Ir₄SbAs₃S₄ (#146) by r²SCAN → mh* (harmonic average over directions) 0.555 m_0, energy relative to the composition-weighted average of IrSbS and IrAsS in their P213 forms 26.58 meV per atom
K₂SBrCl₅ (#107) by PBEsol → mh* (harmonic average over directions) 1.660 m_0, highest Gamma-point phonon wavenumber of the calculated cell 351.3 1/cm, energy relative to the composition-weighted average of K₂SCl₆ and K₂SBr₆ in their Fm3̄m forms 3.813 meV per atom
hafnium(IV) selenide (HfSe₂) (#29) by rev-vdW-DF2 → mh* (harmonic average over directions) 0.262 m_0
TiSn₃S₃Se₅ (#6) by r2SCAN+rVV10 (remark: doubtful) → mh* (harmonic average over directions) 0.876 m_0
ordered Cs₁.₅Rb₀.₅NiBi₂ (#38) by r²SCAN (remark: doubtful) → mh* (harmonic average over directions) 3.152 m_0
Cs₂InCl₅ (#107) by r²SCAN (remark: doubtful: two programs disagree under PBEsol) → mh* (harmonic average over directions) 2.805 m_0
Pb4Sn4S4Te3Se (Cm) by r²SCAN (remark: doubtful) → mh* (harmonic average over directions) 0.145 m_0
Ag₃SbO₄ (#91) by HSE06 → mh* (harmonic average over directions) 2.192 m_0
Sn₂TeSeO₁₀ (#5) by r2SCAN-L (remark: doubtful) → mh* (harmonic average over directions) 2.967 m_0
Ga₂Ge₂O₇ (#14) by LDA (remark: doubtful) → mh* (harmonic average over directions) 2.016 m_0
ordered Na₀.₇₅Li₀.₂₅HSe (#3) by HSE06 → mh* (harmonic average over directions) 1.174 m_0, isotropic shear modulus μ (Hill approximation) 3.26 GPa, E_VRH 9.01 GPa, highest Gamma-point phonon wavenumber of the calculated cell 2402 1/cm, isotropic Poisson ratio (VRH) 0.384, polycrystalline longitudinal sound velocity 2.734 km s⁻¹
In₂BP₃ (#119) by r²SCAN → mh* (harmonic average over directions) 0.194 m_0
CsMgAgS₂ (#67) by optB88-vdW (remark: doubtful) → mh* (harmonic average over directions) 0.815 m_0
HfSnPtS₂Se₄ (#8) by rev-vdW-DF2 → mh* (harmonic average over directions) 0.515 m_0, energy relative to the composition-weighted average of Sn₂PtS₂Se₄ and Hf₂PtS₂Se₄ in their Cm forms 9.267 meV per atom
BeZn₃Te₃S (#160) by SCAN+rVV10 (remark: doubtful: the cell isn't fully relaxed) → mh* (harmonic average over directions) 0.329 m_0, energy relative to the composition-weighted average of BeZn₃Te₄ and BeZn₃S₄ in their P4̄3m forms 51.06 meV per atom
Zr₆TeSSe₁₀ (#1) by HSE06 → mh* (harmonic average over directions) 0.276 m_0
Pb₄CdS₂Se₃ (#8) by GAM → mh* (harmonic average over directions) 0.250 m_0
CdMg3S3Se (Amm2) by r²SCAN → mh* (harmonic average over directions) 0.544 m_0
Ba₂HgPSb (#11) by r²SCAN → mh* (harmonic average over directions) 0.156 m_0
CsPbIBr2 (Pmn21) by r²SCAN (remark: doubtful) → mh* (harmonic average over directions) 1.914 m_0
ordered Mg₂SeI₁.₅Br₀.₅ (#8) by rVV10 → mh* (harmonic average over directions) 0.555 m_0, isotropic shear modulus μ (Hill approximation) 14.19 GPa, E_VRH 36.20 GPa, highest Gamma-point phonon wavenumber of the calculated cell 302.4 1/cm, energy relative to the composition-weighted average of Mg₂SeI₂ and Mg₂SeBr₂ in their P3̄m1 forms 3.220 meV per atom, isotropic Poisson ratio (VRH) 0.275
copper germanium selenide (Cu₂GeSe₃) (#36) by AK13 → mh* (harmonic average over directions) 0.580 m_0 [lab value: Cu2GeSe3 (Imm2): hole mass = 0.4 m_e]
In₂GaP₂Sb (#44) by PBEsol → mh* (harmonic average over directions) 0.064 m_0, isotropic shear modulus μ (Hill approximation) 32.32 GPa, E_VRH 82.55 GPa, isotropic Poisson ratio (VRH) 0.277, theoretical Vickers hardness (Hv, empirical model) 4.880 GPa
GeI2 (R-3m) by r2SCAN+rVV10 → mh* (harmonic average over directions) 1.457 m_0